Nb3SBr7 (space group No. 156), temp. 300 K by r2SCAN+rVV10 → median velocity of phonons carrying heat along the worst-conducting direction 1.4 km s⁻¹, median lifetime of phonons carrying heat along the worst-conducting direction 37 ps
CaPtGeO6 (space group No. 163), temp. 300 K by r2SCAN meta-GGA → median heat-carrier speed in the most thermally conductive direction 2.4 km s⁻¹, median lifetime of the phonons responsible for heat conduction along the easiest heat-flow direction 12 ps
As2Se2S (space group No. 12), temp. 300 K by r2SCAN+rVV10 → median heat-carrier speed in the most thermally conductive direction 1.6 km s⁻¹, median lifetime of the phonons responsible for heat conduction along the easiest heat-flow direction 3.6 ps
BaPtO3 (space group P63mc), at 300 K by r2SCAN meta-GGA → median velocity of phonons carrying heat along the worst-conducting direction 1.5 km s⁻¹, median lifetime of phonons carrying heat along the worst-conducting direction 8.5 ps